Simulation summary

Within optPBE-vdW, AuCu₂Sn₄ in No. 12 (remark: doubtful: it includes the strain energy of another functional's geometry) is found to have a ΔE_f of -0.01 eV atom⁻¹. PdCrSe₄ in No. 10 was studied in vdW-DF-cx, where its ΔE_f equals -0.37 eV atom⁻¹.